First-principles data

At the r2SCAN+U level, tetragonal SrNi2V2O8 (I4_1cd) shows a bulk modulus K of 99 GPa.
At the PBEsol level, monoclinic Zr5N6 (C2/m) shows a bulk modulus K of 224 GPa.
At the r2SCAN level, monoclinic BiBO3 (P2_1/c) shows a bulk modulus K of 62 GPa.
According to r2SCAN, tetragonal CaRuGe (P4/nmm) has a bulk modulus K of 71 GPa.
At the r2SCAN+rVV10 level, monoclinic SrBi2O4 (C2/m) shows a bulk modulus K of 31 GPa.
Measurements on ZrO2 (ZrO2 type, 7-coordinated, P21/c) find a bulk modulus of 210 GPa. According to r2SCAN+rVV10, orthorhombic ZrO2 (Pca2_1) has a bulk modulus K of 211 GPa.
At the r2SCAN+U level, orthorhombic NaMgVO4 (Pnma) shows a bulk modulus K of 90 GPa.
At the r2SCAN+rVV10 level, rock-salt RaSe (Fm-3m) shows a bulk modulus K of 38 GPa.